DFT results

Within HSE06 hybrid DFT, strontium lanthanum copper sulfide (SrLaCuS3) (#62) is found to have a net magnetization of 0.00 μB/atom.